Calculated properties

triclinic ordered Hf0.5Ti0.5Te2 [P-1, triclinic] by HSE06+D3(BJ) (remark: doubtful: it includes the strain energy of another functional's geometry) -> ΔE relative to the P2/m configuration -1.657 meV atom⁻¹
monoclinic Al4Ga2InP10Sc3 [C2, monoclinic] by HSE06 -> average nearest-neighbor distance at the 4-coordinate P site 2.448 Å
La2MnZnAs2S2 [P-4m2] by PBEsol -> heat of formation -1.08 eV per atom
Sr2ZrO2Te2 [I4/mmm] by LDA -> calculated band gap 0.45 eV